First-principles data

interstitial O in amorphous InGaZnO4 (cooled at 270 K/ps), mean over sites by DD-PBE0 (remark: a learned potential made the glass; not checked against measurements, and a related check on crystals missed) → (-2/0) defect level below the bottom of the conduction band 1.46 eV, (-2/0) defect level above the top of the valence band 1.99 eV